First-principles data

- kesterite-type Cu2ZnGeTe4, biaxial ε∥ = -1%, (001) plane: MACE-MPA-0 (machine-learned potential) strain energy per atom 0.880 meV atom⁻¹, average of the two in-plane principal stresses (tension taken as positive) -0.497 GPa
- CdSb2 (I4122), -0.75% biaxial strain in the (110) plane: DFT-r2SCAN strain energy per atom 0.914 meV atom⁻¹, average of the two in-plane principal stresses (tension taken as positive) -0.618 GPa
- MgZnO2 (Pmmn), +3% biaxial strain in the (100) plane, other dimensions held: DFT-r2SCAN strain energy per atom 21.19 meV atom⁻¹, average of the two in-plane principal stresses (tension taken as positive) 11.39 GPa
- rhombohedral In2Ga3As4Sb (R3m), biaxial ε∥ = +1%, (0001) plane: PET-OMAD-S (machine-learned potential) strain energy per atom 1.652 meV atom⁻¹, average of the two in-plane principal stresses (tension taken as positive) 0.984 GPa
- HfZrSe3Te (P3m1), +2% biaxial strain in the (0001) plane: r2SCAN+rVV10 strain energy per atom 7.910 meV atom⁻¹, average of the two in-plane principal stresses (tension taken as positive) 2.301 GPa
- Be3ZnS2Se2 (R3m), -4.5% biaxial strain in the (0001) plane: DFT-r2SCAN strain energy per atom 43.07 meV atom⁻¹, average of the two in-plane principal stresses (tension taken as positive) -9.666 GPa
- MnRe3Ga4Si4 (I4mm), -1.5% uniaxial strain along [110]: DFT-PBEsol strain energy per atom 2.799 meV atom⁻¹, uniaxial stress (+ tensile, − compressive) -4.722 GPa
- TaN (P-62m), +1.6% biaxial strain in the (0001) plane: DFT-r2SCAN (remark: doubtful) strain energy per atom 12.62 meV atom⁻¹
- TaNbCu3Al3 (P4mm), +1.5% biaxial strain in the (001) plane: PET-OMAD-S (machine-learned potential) strain energy per atom 4.416 meV atom⁻¹, average of the two in-plane principal stresses (tension taken as positive) 3.165 GPa
- Mg4SeTe3 (I-42m), -0.8% biaxial strain in the (001) plane: DFT (LDA) strain energy per atom 0.527 meV atom⁻¹, average of the two in-plane principal stresses (tension taken as positive) -0.300 GPa
- orthorhombic Ti3TaNb2W3Al3 (Imm2), biaxial ε∥ = +1%, (001) plane: DFT-PBEsol strain energy per atom 1.565 meV atom⁻¹, average of the two in-plane principal stresses (tension taken as positive) 1.608 GPa
- trigonal Sr2CaO3 (P-3m1), +1% equibiaxial strain in (0001), other strain components zero: DFT-PBEsol strain energy per atom 2.018 meV atom⁻¹, average of the two in-plane principal stresses (tension taken as positive) 2.274 GPa
- delta-AuSn, +0.5% uniaxial strain parallel to [11-20]: SOGGA (remark: doubtful: the k-mesh, or the interpolation on it, may be too coarse) strain energy per atom -0.012 meV atom⁻¹, uniaxial stress (+ tensile, − compressive) 0.085 GPa
- tetragonal AgInAt4 (I-4), biaxial ε∥ = +0.8%, (001) plane: DFT-PBEsol strain energy per atom 0.143 meV atom⁻¹, average of the two in-plane principal stresses (tension taken as positive) 0.077 GPa
- trigonal TiMoGeC3 (P3m1), biaxial ε∥ = +0.8%, (0001) plane: PET-MAD-S 1.6 (machine-learned potential) strain energy per atom 1.283 meV atom⁻¹, average of the two in-plane principal stresses (tension taken as positive) 1.847 GPa
- Al6P2AsSb3 (P3m1), +3% biaxial strain in the (11-20) plane, other dimensions held: DFT-PBEsol strain energy per atom 20.70 meV atom⁻¹, average of the two in-plane principal stresses (tension taken as positive) 4.160 GPa